Ba2MgSeO6 (Fm-3m, No. 225), neutral O vacancy (V_{O}), 40 atoms/cell | WC | calculated largest energy gap near the Fermi level: 1.134 eV | calculated energy separation between the highest filled and lowest empty states: 1.134 eV
YScN2 (R-3m, No. 166), neutral N vacancy (V_{N}), 28 atoms/cell | HSE06 | calculated largest energy gap near the Fermi level: 0.878 eV | calculated energy separation between the highest filled and lowest empty states: 0.000 eV
ilmenite cadmium metastannate (R-3, No. 148), Fe at the Sn position (Fe_{Sn}), site fraction 1/8 | HSE06 (remark: doubtful) | calculated largest energy gap near the Fermi level: 1.492 eV; vs observed: undoped CdSnO3 (ilmenite, R-3): band gap = 3.07 eV
chalcopyrite copper indium diselenide (I-42d, No. 122) | HSE06 | calculated largest energy gap near the Fermi level: 0.773 eV | calculated energy separation between the highest filled and lowest empty states: 0.773 eV; vs observed: band gap = 1.05 eV (chalcopyrite)
Hf2SnS4Se2 (Cm, No. 8), neutral Hf vacancy (V_{Hf}) (site 2 of 2), 27 atoms/cell | LDA | calculated largest energy gap near the Fermi level: 0.419 eV | calculated energy separation between the highest filled and lowest empty states: 0.419 eV
ZnCr2SnO6 (R3, No. 146) | r²SCANh | calculated largest energy gap near the Fermi level: 3.552 eV | calculated energy separation between the highest filled and lowest empty states: 3.552 eV | maximum local spin moment: 2.617 μ_B
In6P5As (C2), neutral In vacancy (site 2 of 3), 36-atom cell | PBEsol | calculated largest energy gap near the Fermi level: 0.378 eV | calculated energy separation between the highest filled and lowest empty states: 0.000 eV
ordered Mg0.25Cd0.125Zn0.625O (P3m1, No. 156), neutral Cd vacancy (V_{Cd}), 64 atoms/cell | r²SCAN-L (remark: doubtful: the moment doesn't fit the electron count, so bands are partly filled on this k-mesh) | calculated largest energy gap near the Fermi level: 0.449 eV | calculated energy separation between the highest filled and lowest empty states: 0.000 eV
ordered Sn0.125Si0.875C (Pmm2, No. 25), Ge at the Si position (Ge_{Si}) (site 5 of 5), 14.3% Ge doping | HSE06 | calculated largest energy gap near the Fermi level: 1.927 eV | calculated energy separation between the highest filled and lowest empty states: 1.927 eV
BaZrAs2O8 (C2/m, No. 12), Sn at the As position (Sn_{As}), site fraction 1/8 | B3LYP | calculated largest energy gap near the Fermi level: 3.109 eV | calculated energy separation between the highest filled and lowest empty states: 2.725 eV | total magnetization of the cell: 1 μ_B | maximum local spin moment: 0.820 μ_B
orthorhombic perovskite calcium zirconate, Cd at the Zr position (Cd_{Zr}), site fraction 1/8 | r²SCAN+D3(BJ) | calculated largest energy gap near the Fermi level: 3.615 eV | calculated energy separation between the highest filled and lowest empty states: 0.198 eV
germanium disulfide (P4_2/nmc, No. 137), Zn at the Ge position (Zn_{Ge}), site fraction 1/8 | rVV10 | calculated largest energy gap near the Fermi level: 0.757 eV | calculated energy separation between the highest filled and lowest empty states: 0.000 eV; vs observed: undoped GeS2 (amorphous): optical gap = 3.07 eV (298 K, Tauc gap)